DFT results

* delafossite CuScO<sub>2</sub> (R-3m), at 1.5 GPa: mBJ mean electron effective mass 0.83 electron masses
* Ta<sub>8</sub>Ag<sub>2</sub>O<sub>21</sub> (C2/m): r²SCAN mean electron effective mass 1.73 electron masses
* TiSi<sub>5</sub>N<sub>8</sub> (F-43m): rSCAN (remark: doubtful) mean electron effective mass 1.60 electron masses
* AlGa<sub>4</sub>InN<sub>6</sub> (R3): GGA-PBEsol mean electron effective mass 0.17 electron masses
* Al<sub>2</sub>InScO<sub>6</sub> (R3): GGA-PBE mean electron effective mass 0.40 electron masses
* Li<sub>5</sub>Cl<sub>4</sub>Br (I4/mmm), at 8 GPa: GGA-PBEsol mean electron effective mass 0.41 electron masses
* Ga<sub>2</sub>InYO<sub>6</sub> (P-3m1), -1.5% biaxial strain in the (0001) plane: GGA-PBEsol mean electron effective mass 0.29 electron masses
* ZnSr<sub>2</sub>N<sub>2</sub> (I4/mmm): GLLB-SC mean electron effective mass 0.43 electron masses
* Nb<sub>2</sub>PbO<sub>6</sub> (R3), +0.5% biaxial strain in the (0001) plane: GGA-PBE (remark: doubtful) mean electron effective mass 4.07 electron masses
* Lu<sub>2</sub>Y<sub>2</sub>La<sub>2</sub>O<sub>9</sub> (P3m1), +2.4% uniaxial strain along [0001], other dimensions held: GGA-PBE mean electron effective mass 1.98 electron masses
* SnTiPb<sub>2</sub>O<sub>6</sub> (P4mm), -3.6% uniaxial strain along [001], other dimensions held: GGA-PBE mean electron effective mass 0.43 electron masses
* GaAlLa<sub>2</sub>O<sub>6</sub> (R-3), at 20 GPa: GGA-PBE mean electron effective mass 1.12 electron masses
* Ti<sub>3</sub>HfO<sub>8</sub> (R-3m): GGA-PBE mean electron effective mass 0.93 electron masses
* Sc<sub>7</sub>GaN<sub>8</sub> (Pmm2): GGA-PBEsol mean electron effective mass 1.85 electron masses
* Cs2AuScCl6 (P-3m1): GGA-PBEsol (remark: doubtful) mean electron effective mass 0.79 electron masses
* CsInOS (Pmm2): TPSS mean electron effective mass 0.32 electron masses